Calculated properties

orthorhombic Sc6NiZn5(010) surface (#65), 6.9 Å slab / HISS / density of states within about 0.2 eV of the Fermi level 0.777 states/eV per atom
triclinic CuFeBr3I (#1), point defect Se(Br) (site 2 of 3), substituted fraction x = 1/12 / DFT (PBEsol) (remark: doubtful) / net spin moment of the cell 1 μB
monoclinic Sr2Ir2Sn (#15) / DFT (r2SCAN) / lattice constant a 10.23 Å / lattice constant b 6.139 Å / lattice constant c 8.074 Å / density 9.092 g/cm³ / mean distance to the nearest neighbour 2.799 Å / β of the conventional cell 102.3 °
SiTe2 (silicon ditelluride), point defect Sn(Si) in a sheet, substituted fraction x = 1/8 / hybrid DFT (HSE06) / calculated widest gap near the Fermi level 1.964 eV / calculated gap between filled and empty levels 1.964 eV
tetragonal LiIn2BiS2 (#119) / BEEF-vdW / density of states within about 0.4 eV of the Fermi level 0.125 states/eV per atom
monoclinic Sn2SiGe4C (#6) / hybrid DFT (HSE06) (remark: doubtful: it includes the strain energy of another functional's geometry) / formation energy 0.36 eV per atom
wurtz-stannite Cu2CdSiS4, point defect Ge(Cd), substituted fraction x = 1/4 / optB88-vdW (remark: doubtful: it includes the strain energy of another functional's geometry) / substitution energy 1.22 eV
monoclinic LaCoC2 (#9), point defect Mn(Co), substituted fraction x = 1/8 / AM05 (remark: doubtful: it includes the strain energy of another functional's geometry) / substitution energy 0.84 eV
La3ScCo4Ge2Si2 (I4mm) / MACE-MPA-0 (machine-learned potential) (remark: doubtful: it relaxed to a cell whose proportions differ from the given one's by over 8%) / bulk modulus 64 GPa
monoclinic NaInSeTe (#9), point defect Bi(Te), substituted fraction x = 1/8 / DFT (LDA) (remark: doubtful: it includes the strain energy of another functional's geometry) / substitution energy 1.45 eV
CsTbS2 (R-3m), (11-20) surface, 6.1 Å film / DFT (PBEsol) / mean distance to the nearest neighbour 2.842 Å / distance between the film's outermost nuclei 4.815 Å / shortest distance between two atoms 2.588 Å
MnRh3Ga2 (P-3m1), (11-20) surface, 4.2 Å film / hybrid DFT (HSE06) / calculated band gap 0.00 eV